Relaxed structures from a DFT study of interstitial O near the interface of amorphous Al2O3 on amorphous In3GaZn2O8

They can include metastable forms and reference structures, such as a clean host or a free molecule. Learned potentials proposed many of the starting structures, and made any amorphous part.

A periodic cell (Al52Ga10In30O159Zn20), relaxed in r2SCAN:
271
Lattice="11 0 0 0 11 0 0 0 26.1985" pbc="T T T"
O 7.556 9.555 0.233
O 0.306 10.138 0.167
In 8.183 3.47 0.447
In 2.408 3.614 0.544
O 5.543 7.35 0.695
Zn 3.574 0.358 0.761
Zn 6.953 0.31 0.851
O 3.172 5.553 0.954
O 6.104 2.95 1.118
O 9.263 5.1 1.064
Ga 5.941 5.574 1.1
In 3.419 7.664 1.082
O 1.246 7.841 1.133
In 9.385 9.112 1.095
In 0.126 6.044 1.387
Zn 10.982 2.375 1.644
O 9.128 2.144 1.718
O 4.279 4.87 1.652
O 3.245 9.741 1.78
O 3.288 2.016 1.918
Zn 1.289 9.783 1.943
O 1.026 3.895 2.251
O 9.493 7.483 2.412
O 5.851 0.086 2.472
O 0.849 0.769 2.593
O 8.873 10.474 2.632
In 5.331 2.125 2.813
O 6.658 5.72 2.815
Zn 8.589 5.69 2.785
O 3.952 7.271 3.12
Ga 2.343 1.522 3.477
Zn 8.886 2.691 3.547
Ga 10.33 0.05 3.588
Zn 4.27 5.259 3.599
O 0.615 6.484 3.586
In 4.329 9.468 3.581
O 0.285 9.423 3.67
O 7.177 1.949 3.968
O 9.498 4.447 4.061
Ga 10.262 7.732 4.125
In 7.286 10.702 4.179
O 3.554 0.364 4.305
O 4.793 3.526 4.264
In 0.705 4.415 4.295
Zn 2.346 7.119 4.26
O 6.18 8.927 4.278
O 10.068 1.494 4.642
In 6.54 6.92 4.658
O 1.806 2.573 4.896
O 2.706 5.296 4.856
O 8.636 7.125 5.04
O 3.001 8.693 5.226
Zn 1.25 9.482 5.398
O 8.897 10.151 5.594
In 6.351 2.862 5.665
O 6.934 4.994 5.719
O 10.925 8.075 5.915
O 6.378 0.483 6.02
Zn 4.336 0.493 6.07
In 9.038 4.939 6.11
In 3.158 3.883 6.231
O 0.193 4.827 6.304
O 5.178 6.88 6.272
In 9.193 1.024 6.513
Zn 1.201 1.589 6.531
O 4.536 2.362 6.641
O 8.162 2.929 6.786
In 8.964 8.395 6.883
O 1.214 10.654 6.883
Zn 0.461 6.544 7.072
In 3.928 8.226 7.132
Zn 5.904 5.447 7.338
O 10.642 2.002 7.524
O 4.33 10.271 7.62
O 9.433 6.392 7.682
O 2.147 2.821 7.763
O 1.84 7.743 7.887
O 7.21 8.701 7.981
In 6.468 10.727 8.017
O 4.202 4.704 8.093
Ga 0.975 9.452 8.227
O 8.394 0.525 8.418
In 4.023 2.525 8.722
O 10.219 9.116 8.787
O 5.974 1.688 8.935
In 7.802 2.753 8.884
O 6.861 4.806 8.944
In 0.405 3 9.129
O 4.415 7.999 9.248
Zn 8.677 5.575 9.272
O 9.467 3.826 9.74
Zn 2.308 7.481 9.834
In 6.594 8.135 9.914
O 1.844 9.627 9.855
In 3.984 10.085 9.868
O 3.288 1.053 10.016
In 4.843 5.196 10.067
In 9.281 0.065 10.22
O 6.108 10.179 10.189
Ga 10.185 8.029 10.344
O 10.886 1.314 10.392
O 1.847 3.732 10.418
O 8.531 7.178 10.423
O 0.556 6.885 10.637
Zn 1.528 0.413 10.679
O 4.646 3.24 10.734
Zn 5.967 1.618 10.934
O 7.968 1.658 10.905
O 3.224 6.293 11.076
O 6.039 6.48 11.176
O 9.869 9.492 11.523
Ga 3.017 2.744 11.584
In 9.24 2.947 11.886
In 1.439 5.299 11.875
O 3.744 9.524 12.005
Zn 7.887 6.373 12.159
O 2.115 1.287 12.333
In 4.506 7.47 12.309
O 10.842 4.01 12.467
O 7.969 4.523 12.632
O 5.303 1.226 12.689
O 6.259 8.575 12.68
Zn 5.516 10.342 12.793
O 2.904 4.069 12.866
O 10.014 1.379 13.295
Ga 9.92 8.95 13.306
O 8.703 7.55 13.511
Ga 0.835 1.437 13.603
In 2.454 9.463 13.633
O 0.621 8.367 13.728
O 3.394 7.53 14
O 0.92 5.652 14.059
Ga 5.888 2.038 14.206
O 5.673 3.885 14.25
Al 10.956 4.219 14.198
Al 7.511 4.202 14.304
Zn 3.838 4.472 14.388
O 7.7 2.402 14.47
In 7.135 8.52 14.582
O 1.299 10.935 14.564
O 6.342 10.467 14.67
O 0.919 2.861 14.755
O 9.387 9.91 14.82
Al 0.742 7.095 14.96
O 9.446 4.474 15.108
In 9.146 1.068 15.216
O 7.268 5.694 15.365
O 3.066 9.398 15.71
Al 3.63 7.646 15.845
O 5.232 1.577 15.931
O 4.029 5.776 15.895
O 10.199 7.257 15.869
O 5.607 7.687 15.927
Al 8.949 5.989 15.978
O 1.912 6.915 16.232
Al 6.134 0.071 16.29
O 2.989 3.537 16.282
Al 9.75 8.961 16.318
Al 1.812 10.528 16.256
Al 5.745 5.859 16.388
Al 1.213 2.648 16.523
O 8.065 8.449 16.626
O 10.373 2.062 16.707
Al 2.35 5.208 16.679
O 7.82 0.395 16.79
O 2.051 1.145 16.864
O 0.272 9.733 16.924
Al 4.516 2.876 16.951
O 0.621 4.343 17.008
O 5.705 4.191 17.223
Al 9.752 3.614 17.345
O 5.478 9.856 17.385
Al 6.508 8.281 17.481
O 8.862 5.199 17.567
O 8.013 2.913 17.795
O 3.84 7.763 17.855
O 6.578 6.422 17.964
Al 7.229 4.475 18.119
O 2.567 10.27 18.209
Al 7.889 1.26 18.327
Al 4.061 9.419 18.326
O 4.168 2.05 18.449
O 2.517 5.321 18.434
Al 2.507 1.15 18.7
Al 0.81 9.647 18.661
O 1.4 2.607 18.758
Al 2.671 6.984 18.927
O 6.433 0.657 19.145
Al 1.069 4.404 19.068
O 10.172 3.53 19.155
O 1.293 8.028 19.151
O 6.774 8.573 19.236
O 10.118 9.132 19.251
O 9.296 0.924 19.351
O 0.007 5.793 19.437
O 0.763 0.246 19.529
Al 10.852 1.889 19.504
Al 7.165 6.842 19.689
O 7.449 4.776 19.875
Al 9.39 5.078 19.915
Al 10.621 7.476 19.893
Al 5.031 1.599 19.961
O 8.879 6.852 20.01
O 4.481 9.408 20.12
Al 9.439 10.394 20.24
Al 6.331 10.043 20.258
O 3.287 0.937 20.403
O 3.384 6.815 20.53
O 1.801 4.345 20.886
O 5.885 6.439 20.876
O 5.843 2.89 20.974
O 7.926 10.249 21.035
O 0.411 1.946 21.243
Al 6.072 4.689 21.338
Al 4.77 7.816 21.27
Al 0.928 0.233 21.438
O 5.513 0.415 21.356
O 2.038 9.848 21.526
Al 3.745 10.533 21.457
O 9.761 4.691 21.609
Al 2.889 5.539 21.636
O 0.09 7.473 21.611
O 10.377 10.456 21.709
O 6.107 8.837 21.943
Al 1.328 3.135 22.08
O 4.314 4.641 22.233
Al 6.45 1.716 22.294
Al 1.644 8.188 22.376
Al 0.039 5.793 22.507
O 8.114 2.329 22.637
O 3.575 8.266 22.576
Al 7.499 9.611 22.619
O 1.818 6.333 22.794
Al 8.743 4.128 22.947
O 7.099 4.888 22.875
O 2.726 2.481 23.012
O 0.55 4.07 23.309
O 3.929 10.944 23.268
O 0.998 0.468 23.405
O 8.918 8.938 23.435
Al 10.385 10.034 23.398
O 6.965 0.112 23.51
Al 4.11 3.455 23.544
O 5.542 2.415 23.696
O 9.746 5.921 23.76
O 0.671 8.847 23.831
Al 2.623 0.915 23.864
Al 8.514 1.553 24.209
O 4.92 6.428 24.198
Al 4.071 7.913 24.211
Al 6.495 5.802 24.296
Al 5.366 10.798 24.304
Al 9.181 7.426 24.396
O 9.799 0.372 24.507
O 9.248 3.379 24.573
O 7.485 7.191 24.838
O 5.335 9.106 24.77
Al 10.945 3.897 24.936
Al 0.485 0.655 25.315
O 3.979 3.351 25.331
O 2.743 8.185 25.32
O 2.309 0.711 25.547
O 7.43 1.757 25.583
Al 5.619 2.472 25.619
Al 0.937 8.484 25.602
O 6.628 4.771 25.736
O 5.137 0.698 25.811
O 0.401 2.378 25.849
O 10.187 7.822 25.776
Al 6.513 8.316 25.814
O 0.886 4.979 25.923

A periodic cell (Al52Ga10In30O159Zn20, charge -1, net moment 1 μB), relaxed in r2SCAN:
271
Lattice="11 0 0 0 11 0 0 0 26.1985" pbc="T T T"
O 0.243 10.113 0.136
O 7.603 9.588 0.274
In 8.237 3.502 0.396
Zn 3.568 0.297 0.73
O 5.483 7.377 0.704
In 2.704 3.813 0.757
O 6.118 2.852 1.092
In 9.44 9.033 1.078
Zn 7.47 0.429 1.164
O 9.603 4.856 1.187
Ga 5.986 5.651 1.167
In 3.356 7.542 1.202
O 1.176 7.958 1.172
In 0.362 6.027 1.447
Zn 10.915 2.264 1.597
O 4.642 4.483 1.606
O 8.986 2.024 1.671
O 2.549 5.672 1.797
O 3.265 9.673 1.777
O 3.334 1.949 1.852
Zn 1.297 9.817 1.965
O 9.538 7.438 2.394
O 5.958 0.092 2.471
O 1.192 3.37 2.539
O 0.81 0.66 2.609
O 8.858 10.459 2.602
Zn 8.719 5.653 2.734
In 5.26 2.077 2.845
O 6.839 5.827 2.775
O 4.141 7.239 3.244
Ga 2.207 1.715 3.379
Zn 3.924 5.119 3.353
Zn 8.863 2.691 3.507
In 4.341 9.542 3.576
Ga 10.295 10.992 3.643
O 0.595 6.444 3.677
O 0.226 9.366 3.703
O 7.141 2.006 3.959
O 9.49 4.412 4.09
Ga 10.23 7.695 4.144
O 3.593 0.492 4.212
In 7.266 10.714 4.216
O 4.675 3.522 4.284
Zn 2.402 7.091 4.272
In 0.661 4.353 4.392
O 6.142 8.975 4.381
O 10.03 1.505 4.606
In 6.385 6.907 4.562
O 2.626 5.278 4.911
O 1.804 2.52 5.019
O 8.568 7.136 5.032
O 2.982 8.721 5.198
Zn 1.209 9.444 5.4
O 8.923 10.188 5.56
In 6.332 2.904 5.651
O 6.86 5.007 5.7
Zn 4.323 0.518 6.006
O 6.397 0.528 6.03
O 10.875 8.068 5.96
In 8.959 5.015 6.092
In 3.206 3.829 6.184
O 5.197 6.942 6.324
O 0.092 4.801 6.39
In 9.174 1.081 6.493
Zn 1.258 1.519 6.605
O 4.571 2.347 6.686
O 8.162 2.975 6.791
In 8.896 8.408 6.842
O 1.281 10.6 6.893
Zn 0.417 6.535 7.093
In 3.909 8.276 7.118
Zn 5.881 5.479 7.345
O 10.676 1.851 7.603
O 4.318 10.318 7.603
O 9.366 6.444 7.693
O 2.151 2.845 7.783
O 1.819 7.739 7.901
O 7.208 8.767 8.014
In 6.435 10.774 8.024
O 4.204 4.71 8.113
Ga 0.956 9.441 8.244
O 8.365 0.561 8.395
In 4.017 2.552 8.742
O 10.197 9.176 8.832
In 7.793 2.774 8.884
O 5.965 1.714 8.968
O 6.855 4.819 8.952
In 0.405 3.038 9.098
Zn 8.661 5.599 9.277
O 4.388 8.044 9.257
O 9.474 3.852 9.723
Zn 2.317 7.484 9.829
In 6.582 8.17 9.925
O 1.823 9.655 9.873
In 3.957 10.115 9.868
O 3.262 1.081 10.028
In 4.852 5.199 10.073
In 9.317 0.072 10.153
O 6.074 10.209 10.219
O 1.834 3.748 10.429
O 8.524 7.202 10.441
Ga 10.177 8.053 10.365
O 10.861 1.383 10.452
O 0.553 6.91 10.65
Zn 1.499 0.449 10.681
O 4.645 3.253 10.765
O 7.983 1.659 10.895
Zn 5.984 1.63 10.952
O 3.225 6.3 11.082
O 6.038 6.498 11.176
O 9.867 9.52 11.54
Ga 3.006 2.756 11.587
In 9.283 2.93 11.854
In 1.436 5.313 11.879
O 3.742 9.535 12.015
Zn 7.892 6.368 12.16
O 2.117 1.296 12.347
In 4.503 7.484 12.304
O 10.843 4.029 12.479
O 7.987 4.517 12.63
O 5.311 1.233 12.703
O 6.259 8.58 12.687
Zn 5.526 10.35 12.778
O 2.892 4.077 12.879
O 10.024 1.396 13.322
Ga 9.92 8.962 13.31
O 8.708 7.554 13.519
Ga 0.844 1.444 13.62
In 2.455 9.466 13.635
O 0.621 8.375 13.741
O 3.398 7.529 14.004
O 0.921 5.659 14.072
Ga 5.893 2.045 14.217
Al 10.961 4.223 14.208
O 5.679 3.893 14.254
Al 7.524 4.203 14.301
Zn 3.845 4.486 14.383
O 7.7 2.408 14.495
In 7.138 8.527 14.584
O 1.307 10.938 14.573
O 6.346 10.47 14.677
O 0.927 2.87 14.77
O 9.389 9.914 14.832
Al 0.745 7.102 14.971
O 9.452 4.476 15.122
In 9.153 1.075 15.226
O 7.274 5.695 15.367
O 3.076 9.398 15.711
Al 3.636 7.646 15.846
O 5.236 1.579 15.94
O 4.034 5.777 15.9
O 10.205 7.261 15.882
O 5.612 7.686 15.931
Al 8.952 5.995 15.984
O 1.919 6.92 16.241
Al 6.14 0.073 16.297
O 2.994 3.542 16.294
Al 9.755 8.964 16.328
Al 1.824 10.529 16.26
Al 5.752 5.858 16.389
Al 1.221 2.654 16.54
O 8.069 8.447 16.632
O 10.38 2.067 16.719
Al 2.352 5.21 16.687
O 7.828 0.397 16.795
O 2.061 1.147 16.865
O 0.282 9.734 16.923
Al 4.521 2.88 16.956
O 0.624 4.354 17.01
O 5.712 4.193 17.227
Al 9.759 3.624 17.347
O 5.484 9.854 17.389
Al 6.514 8.278 17.486
O 8.866 5.207 17.574
O 8.02 2.92 17.802
O 3.847 7.76 17.862
O 6.581 6.422 17.969
Al 7.234 4.482 18.128
O 2.578 10.268 18.204
Al 7.897 1.267 18.329
Al 4.069 9.416 18.331
O 2.52 5.322 18.444
O 4.174 2.056 18.452
Al 2.51 1.151 18.7
O 1.406 2.613 18.746
Al 0.818 9.648 18.66
Al 2.675 6.986 18.934
O 6.439 0.661 19.136
Al 1.072 4.406 19.082
O 1.297 8.029 19.148
O 10.182 3.534 19.156
O 6.778 8.571 19.239
O 10.119 9.129 19.233
O 9.305 0.924 19.347
O 0.011 5.798 19.437
O 0.78 0.251 19.517
Al 10.862 1.891 19.504
Al 7.168 6.84 19.702
O 7.458 4.789 19.882
Al 9.396 5.081 19.921
Al 10.628 7.479 19.9
Al 5.043 1.612 19.961
O 8.885 6.859 20.022
O 4.482 9.406 20.124
Al 9.442 10.389 20.227
Al 6.332 10.043 20.26
O 3.285 0.951 20.4
O 3.373 6.819 20.543
O 1.794 4.335 20.899
O 5.885 6.441 20.889
O 5.862 2.897 20.971
O 7.931 10.25 21.028
O 0.426 1.944 21.233
O 5.519 0.422 21.339
Al 4.763 7.812 21.294
Al 0.952 0.227 21.441
Al 6.074 4.693 21.372
Al 3.751 10.553 21.442
O 2.064 9.824 21.508
O 9.779 4.678 21.604
Al 2.885 5.531 21.644
O 0.105 7.47 21.616
O 10.403 10.429 21.674
O 6.102 8.843 21.936
Al 1.327 3.124 22.107
O 4.317 4.643 22.225
Al 6.465 1.713 22.298
Al 1.668 8.174 22.385
Al 0.034 5.782 22.517
O 8.124 2.345 22.645
O 3.584 8.196 22.633
Al 7.498 9.61 22.614
O 1.805 6.306 22.806
O 7.099 4.903 22.916
O 2.739 2.495 23.041
Al 8.771 4.181 22.984
O 3.923 10.926 23.236
O 0.534 4.051 23.34
O 1.019 0.484 23.354
O 8.924 8.908 23.386
Al 10.382 9.993 23.355
O 6.945 0.095 23.493
Al 4.129 3.475 23.563
O 5.553 2.419 23.674
O 9.678 5.919 23.712
O 0.71 8.867 23.826
Al 2.638 0.91 23.874
Al 8.537 1.564 24.204
O 4.904 6.325 24.277
Al 4.067 7.825 24.278
Al 5.351 10.747 24.288
O 9.784 0.331 24.426
Al 6.522 5.811 24.363
Al 9.151 7.423 24.379
O 9.274 3.397 24.586
O 5.312 9.064 24.775
O 7.459 7.259 24.856
Al 0.028 3.776 25
Al 0.458 0.587 25.277
O 4.048 3.381 25.336
O 2.72 8.028 25.38
O 2.265 0.619 25.529
O 7.436 1.761 25.567
Al 5.614 2.353 25.589
Al 0.935 8.48 25.605
O 5.046 0.671 25.728
O 10.214 7.761 25.72
O 0.236 2.232 25.858
O 6.809 4.89 25.851
Al 6.505 8.384 25.881
O 1.036 4.794 25.997

A periodic cell (Al52Ga10In30O159Zn20, net moment 2 μB), relaxed in r2SCAN:
271
Lattice="11 0 0 0 11 0 0 0 26.1985" pbc="T T T"
O 0.245 10.108 0.143
O 7.6 9.582 0.276
In 8.259 3.496 0.393
Zn 3.572 0.296 0.724
O 5.494 7.371 0.728
In 2.721 3.82 0.75
Zn 7.445 0.419 1.139
O 6.129 2.84 1.1
In 9.44 9.034 1.068
O 9.614 4.852 1.212
Ga 5.996 5.642 1.174
In 3.365 7.543 1.201
O 1.185 7.958 1.179
In 0.362 6.037 1.433
Zn 10.931 2.289 1.585
O 4.655 4.471 1.626
O 9.008 2.03 1.684
O 2.556 5.673 1.802
O 3.27 9.675 1.778
O 3.346 1.951 1.852
Zn 1.304 9.816 1.957
O 9.521 7.451 2.402
O 5.958 0.081 2.485
O 0.823 0.667 2.598
O 1.211 3.365 2.56
O 8.851 10.461 2.599
Zn 8.722 5.656 2.743
In 5.263 2.077 2.849
O 6.838 5.816 2.794
Zn 3.92 5.127 3.349
O 4.135 7.255 3.261
Ga 2.215 1.722 3.371
Zn 8.874 2.686 3.512
Ga 10.307 0.008 3.596
In 4.339 9.55 3.573
O 0.591 6.459 3.675
O 0.225 9.378 3.705
O 7.145 2.007 3.96
O 9.496 4.405 4.104
Ga 10.222 7.709 4.14
O 3.607 0.506 4.214
In 7.27 10.699 4.206
O 4.678 3.528 4.303
Zn 2.391 7.11 4.271
In 0.667 4.375 4.382
O 6.116 8.981 4.441
O 10.034 1.479 4.621
In 6.381 6.907 4.56
O 2.627 5.288 4.905
O 1.821 2.519 5.026
O 8.561 7.12 5.039
O 2.952 8.75 5.212
Zn 1.182 9.468 5.416
O 8.89 10.152 5.576
In 6.346 2.895 5.657
O 6.864 4.995 5.734
Zn 4.352 0.515 5.996
O 6.433 0.551 6.043
O 10.865 8.072 5.959
In 8.972 5.011 6.096
In 3.231 3.829 6.157
O 5.156 6.893 6.307
O 0.114 4.82 6.386
In 9.151 1.032 6.481
Zn 1.225 1.57 6.592
O 4.57 2.342 6.695
O 8.189 2.963 6.797
In 8.886 8.386 6.849
O 1.078 10.671 6.896
Zn 0.424 6.551 7.091
In 3.912 8.275 7.103
Zn 5.866 5.47 7.352
O 10.632 2.104 7.468
O 4.321 10.316 7.581
O 9.369 6.427 7.701
O 2.127 2.833 7.79
O 1.811 7.771 7.885
O 7.188 8.749 8.001
In 6.454 10.765 8.023
O 4.181 4.692 8.108
Ga 0.923 9.452 8.249
O 8.403 0.568 8.401
In 4.026 2.532 8.742
O 10.175 9.156 8.833
In 7.798 2.766 8.89
O 6.831 4.813 8.94
O 5.98 1.706 8.967
In 0.394 3.084 9.152
O 4.395 8.033 9.231
Zn 8.642 5.597 9.281
O 9.453 3.851 9.744
Zn 2.299 7.502 9.822
In 6.576 8.161 9.92
O 1.832 9.643 9.854
In 3.973 10.089 9.86
O 3.293 1.052 10.001
In 4.819 5.201 10.084
In 9.297 0.061 10.197
O 6.093 10.207 10.198
O 10.912 1.311 10.272
O 1.858 3.782 10.422
O 8.509 7.196 10.438
Ga 10.162 8.045 10.367
O 0.54 6.902 10.631
Zn 1.541 0.44 10.666
O 4.638 3.246 10.753
Zn 5.975 1.59 10.949
O 7.986 1.653 10.903
O 3.211 6.322 11.071
O 6.022 6.496 11.166
O 9.863 9.513 11.544
Ga 3.011 2.793 11.608
In 9.205 2.96 11.919
In 1.425 5.34 11.888
O 3.74 9.535 12.008
Zn 7.868 6.403 12.172
O 2.1 1.33 12.312
In 4.5 7.479 12.314
O 10.843 4 12.45
O 7.939 4.545 12.617
O 5.301 1.231 12.7
O 6.257 8.576 12.688
Zn 5.507 10.344 12.812
O 2.904 4.12 12.878
O 10.019 1.378 13.283
Ga 9.916 8.971 13.323
O 8.702 7.567 13.521
Ga 0.836 1.448 13.605
In 2.453 9.457 13.638
O 0.617 8.379 13.735
O 0.888 5.676 14.036
O 3.392 7.522 14.005
Ga 5.892 2.049 14.212
Al 10.95 4.227 14.184
O 5.674 3.894 14.258
Al 7.513 4.222 14.302
O 7.71 2.414 14.438
Zn 3.842 4.49 14.408
In 7.129 8.522 14.597
O 1.321 10.951 14.557
O 0.921 2.877 14.748
O 6.339 10.47 14.679
O 9.393 9.927 14.838
Al 0.732 7.104 14.966
O 9.425 4.498 15.053
In 9.145 1.079 15.214
O 7.262 5.714 15.361
O 3.068 9.396 15.706
O 5.24 1.586 15.933
O 4.032 5.783 15.916
O 10.194 7.267 15.876
Al 3.63 7.646 15.856
O 5.606 7.694 15.939
Al 8.95 5.99 15.966
O 1.91 6.91 16.228
Al 6.134 0.076 16.301
O 2.993 3.545 16.282
Al 9.752 8.971 16.336
Al 1.824 10.535 16.257
Al 5.75 5.867 16.401
Al 1.213 2.658 16.521
O 8.063 8.468 16.634
O 10.371 2.077 16.693
Al 2.343 5.209 16.696
O 7.822 0.41 16.786
O 2.053 1.155 16.86
O 0.285 9.738 16.919
Al 4.523 2.886 16.954
O 0.618 4.351 16.998
O 5.717 4.195 17.226
Al 9.761 3.613 17.377
O 5.48 9.858 17.394
O 8.867 5.194 17.548
Al 6.514 8.285 17.494
O 8.022 2.917 17.813
O 3.837 7.764 17.862
O 6.587 6.426 17.973
Al 7.239 4.481 18.13
O 2.578 10.275 18.197
Al 7.897 1.262 18.332
Al 4.066 9.418 18.339
O 4.175 2.058 18.448
O 2.515 5.321 18.449
Al 2.51 1.155 18.699
Al 0.82 9.648 18.658
O 1.403 2.613 18.754
Al 2.676 6.984 18.943
O 6.44 0.659 19.139
Al 1.079 4.401 19.104
O 10.182 3.529 19.171
O 1.299 8.03 19.151
O 6.781 8.573 19.246
O 10.12 9.125 19.227
O 9.311 0.919 19.344
O 0.012 5.791 19.444
O 0.784 0.246 19.523
Al 10.866 1.885 19.52
Al 7.173 6.842 19.706
O 7.466 4.791 19.883
Al 9.399 5.08 19.942
Al 10.632 7.478 19.903
Al 5.045 1.614 19.96
O 8.89 6.857 20.028
O 4.484 9.406 20.129
Al 9.446 10.383 20.226
Al 6.336 10.044 20.266
O 3.293 0.95 20.397
O 3.379 6.816 20.548
O 1.804 4.331 20.907
O 5.893 6.442 20.896
O 5.864 2.901 20.972
O 7.937 10.249 21.033
O 0.433 1.937 21.244
O 5.525 0.426 21.345
Al 4.769 7.813 21.298
Al 0.956 0.218 21.445
Al 6.079 4.695 21.378
Al 3.758 10.556 21.445
O 2.073 9.822 21.517
O 9.784 4.673 21.617
O 0.112 7.465 21.62
Al 2.892 5.53 21.652
O 10.408 10.419 21.675
O 6.103 8.848 21.944
Al 1.338 3.118 22.114
O 4.325 4.644 22.236
Al 6.468 1.718 22.294
Al 1.675 8.169 22.389
Al 0.041 5.778 22.525
O 3.59 8.185 22.639
Al 7.507 9.604 22.617
O 8.127 2.338 22.653
O 1.811 6.303 22.815
O 7.105 4.897 22.924
O 2.749 2.488 23.048
Al 8.775 4.169 22.994
O 3.933 10.921 23.241
O 0.547 4.047 23.344
O 1.021 0.477 23.361
O 8.929 8.897 23.393
Al 10.386 9.982 23.355
O 6.963 0.092 23.507
Al 4.138 3.471 23.567
O 5.563 2.415 23.682
O 9.69 5.909 23.726
O 0.715 8.86 23.832
Al 2.643 0.9 23.876
Al 8.521 1.527 24.201
O 4.911 6.317 24.305
Al 4.071 7.816 24.282
Al 5.36 10.738 24.291
O 9.786 0.316 24.432
Al 6.53 5.802 24.373
Al 9.158 7.413 24.386
O 9.278 3.389 24.596
O 5.315 9.056 24.784
O 7.467 7.247 24.869
Al 0.035 3.768 24.996
Al 0.461 0.58 25.274
O 4.061 3.379 25.342
O 2.725 8.022 25.387
O 2.27 0.609 25.531
O 7.445 1.746 25.586
Al 5.622 2.348 25.591
Al 0.942 8.476 25.606
O 5.062 0.663 25.736
O 10.223 7.748 25.73
O 0.248 2.226 25.857
O 6.821 4.88 25.864
Al 6.506 8.371 25.885
O 1.039 4.782 26.007
